Computed values

MgLaSn2 [P4/mmm, no. 123] | SCAN (remark: doubtful) | mean Fermi velocity: 6.745 10⁵ m/s
L12 Pt3Pd, using the Pt3Ag cell parameters | GGA-PBEsol (remark: doubtful) | mean Fermi velocity: 2.832 10⁵ m/s
ZrAuCuAl [F-43m, no. 216], using the ZrNiCuAl cell parameters | r²SCAN (remark: doubtful) | mean Fermi velocity: 7.000 10⁵ m/s
TlAs [P4/nmm, no. 129] | r2SCAN+rVV10 | mean Fermi velocity: 5.694 10⁵ m/s
YGaAl2 [P4/mmm, no. 123] | PBEsol+SOC (remark: doubtful) | mean Fermi velocity: 6.573 10⁵ m/s
SnCGe2 [P-4m2] | r²SCAN | mean Fermi velocity: 6.229 10⁵ m/s
SnTe2 [P-3m1, no. 164] | HSE (remark: doubtful) | mean Fermi velocity: 6.988 10⁵ m/s
CaLa3 [P-6m2, no. 187] | HSE12s (remark: doubtful) | mean Fermi velocity: 2.149 10⁵ m/s